r2SCAN+rVV10 run on La6RuBr10 (space group P-1) finished: energy above hull = 5 meV/atom, cohesive energy = 4.66 eV/atom, density = 5.14 g/cm³